InCoF₆ (space group R-3, #148), neutral In interstitial (Inᵢ), periodic cell with 32 atoms by PBEsol -> density of states within about 0.4 eV of the Fermi level 0.372 states/eV per atom, spin polarisation near the Fermi level -99.93 %, net spin moment of the cell 13 μB, largest spin moment on one atom 2.864 μB
SrLa2Ni9 (space group R-3m), neutral Ni vacancy (site 2 of 3), 36-atom cell by PBEsol -> mean outward shift of the defect site's first shell of neighbours 0.065 Å, largest shift of a host atom 0.286 Å
NbN (niobium nitride) (space group I4₁md, #109), (110) face, 5.1 Å thick by r2SCAN -> electron affinity 2.70 eV
Ag₂CdSiS₃Se (space group Cm, #8) by WC (remark: doubtful: it includes the strain energy of another functional's geometry) -> formation energy -0.41 eV/atom
Pb₈S₃SeTe₄ (space group R-3m, #166), Cd replacing Pb (Cd_Pb) (next to 2 S, 1 Se and 3 Te), 1 out of 16 by r2SCAN -> calculated widest gap near the Fermi level 0.877 eV, calculated gap between filled and empty levels 0.877 eV
Zr₆PS₉Te₂, two-dimensional crystal, middle dopant–dopant configuration by PBEsol (remark: doubtful: the reference from which the result counts may be unsound) -> interaction energy of the pair (negative for attraction) -0.318 eV
TlPbBr3 (space group Cmcm) by HSE06 -> calculated widest gap near the Fermi level 3.285 eV, calculated gap between filled and empty levels 3.285 eV
Hf8Ni6CuAu (space group Cm) by PBEsol -> density of states within about 0.4 eV of the Fermi level 0.754 states/eV per atom, energy of mixing from Hf4Ni3Au and Hf4Ni3Cu in the Pm structure -0.798 meV/atom